compound; space group; case; method; remark; result
HfO2; Pca21; S on O's site, on the 4a site with 3 Hf + 1 O neighbours at a mean 2.21 Å; r2SCAN; -; "QTAIM charge of the S atom with the defect in the +4 charge state 1.12 e; QTAIM charge of the S atom with the defect in the +2 charge state -0.12 e; QTAIM charge of the S atom with the defect in the 0 charge state -1.15 e"
monoclinic arsenic triselenide; P2₁/c; point defect S_Se, on the 4e site with 2 As neighbours at a mean 2.41 Å; r²SCAN+rVV10; -; QTAIM charge of the S atom with the defect in the 0 charge state -0.57 e
alpha-silicon nitride; -; point defect S_N, on the 6c site with 3 Si neighbours at a mean 1.73 Å; r2SCAN; this charge state isn't settled; "QTAIM charge of the S atom with the defect in the +1 charge state -1.58 e; QTAIM charge of the S atom with the defect in the -1 charge state -1.54 e; QTAIM charge of the S atom with the defect in the -2 charge state -1.44 e; QTAIM charge of the S atom with the defect in the -3 charge state -1.37 e"
clean InP(001)-2×4 with mixed dimers; -; neutral S atom on P's site, 2.77 nm² cell; r²SCAN+rVV10; -; "Bader charge of the S atom (in the top atomic layer) -0.95 e; Bader charge of the S atom (in the third atomic layer) -1.03 e; Bader charge of the S atom (in the seventh atomic layer) -1.00 e"
wurtzite InN; P63mc; S on N's site; r2SCAN; -; QTAIM charge of the S atom with the defect in the +1 charge state -1.05 e
H-passivated GaN(0001) (2×2) surface with N adatoms; -; neutral S atom on N's site, 1.05 nm² cell; r²SCAN+rVV10; "includes a rearrangement of the surface; the polar slab has an unscreened field"; "Bader charge of the S atom (in an adatom's place) -0.50 e; Bader charge of the S atom (in the second atomic layer) -0.94 e"